We ran rev-vdW-DF2 on solid Al(C17H32N3)(Me)2 (C17H32N3 has SMILES CCN(CC)C(=NC1CCCCC1)[N-]C1CCCCC1) (molecular crystal, space group C2/c, 2 formula units per primitive cell) and found that its ⟨Al–N⟩ is 1.939 Å, its ⟨Al–C⟩ is 1.980 Å, its closest approach of hydrogen atoms in different molecules is 2.19 Å, its closest approach of carbon atoms in different molecules is 3.49 Å and its smallest intermolecular C–H separation is 2.92 Å. When one triplet O2 molecule in densified a-SiO2 (at one cell's bottleneck, in a ring of 7 Si and 7 O atoms, centred 1.87 Å from the nearest atom of the undisturbed glass, closest contact O to O 2.36 Å, at the transition state) is calculated with r²SCAN+rVV10 (remark: the glass is a bond-switching model; the search can miss sites where the gas takes an electron or reacts), the highest harmonic vibrational wavenumber of the guest in the rigid glass is 1610 cm^-1, the 2nd highest harmonic frequency from the guest-only partial Hessian is 340 cm^-1, the harmonic vibrational frequency of the guest's 3rd highest mode with the glass atoms frozen is 320 cm^-1, the harmonic wavenumber ν̃ of the 4th highest guest mode in a rigid glass matrix is 270 cm^-1 and the harmonic wavenumber ν̃ of the 5th highest guest mode in a rigid glass matrix is 230 cm^-1. We ran PBEsol on r²SCAN geometries on an extra Na atom in organosilicate glass (SiCOH), CH2 bridge fraction 25% (charge 0, mean over cells) (remark: not checked against measurements; the glass is a bond-switching model; charge or spin leaves the guest in some cells) and found that its barrier to diffuse 10 Å from its lowest-energy site is 0.57 eV. We ran r²SCAN+rVV10//rev-vdW-DF2 on the reaction Ru(Me-amd)* + H* → Ru* + HMe-amd* on Ru(0001) (HMe-amd: N,N'-dimethylacetamidine, Me-amd: N,N'-dimethylacetamidinate) (remark: the same calculation in rev-vdW-DF2 missed its lab check; the saddle is only one stage's, and another may be higher; DFT didn't follow the whole path) and found that its E_act vs. separately adsorbed reactants is 1.44 eV.